DFT results

BaSrSeTe(11-20) surface (R3m, rhombohedral), thickness t = 4.6 Å by DFT (PBEsol) -> surface formation energy 0.5 J m⁻²
GaB2P3(100) surface (Imm2, orthorhombic), thickness t = 10.1 Å by r2SCAN meta-GGA -> surface formation energy 1.2 J m⁻²
YIr3(100) surface (C2/m, monoclinic), thickness t = 12.9 Å by r2SCAN+rVV10 -> surface formation energy 2.4 J m⁻²
Hf5RhSb2(101) surface (I4/mcm, tetragonal), thickness t = 9.8 Å by r2SCAN meta-GGA -> surface formation energy 1.6 J m⁻²
Cs2KRhCl6(110) surface (Fm-3m, cubic), thickness t = 11.2 Å by HSE06 hybrid DFT -> surface formation energy 0.2 J m⁻²
Hf3Se4(010) surface (C2/m, monoclinic), thickness t = 8.9 Å by SCAN+rVV10 (remark: doubtful: it includes the strain energy of another functional's geometry) -> surface formation energy 1.0 J m⁻²
CuGaGe(110) surface (F-43m, cubic), thickness t = 8.2 Å by PET-MAD-S 1.6 (machine-learned potential) -> surface formation energy 0.8 J m⁻²
Cu2ZrS3(110) surface (C2/m, monoclinic), thickness t = 10.9 Å by DFT-LDA (remark: doubtful: it includes the strain energy of another functional's geometry) -> surface formation energy 0.7 J m⁻²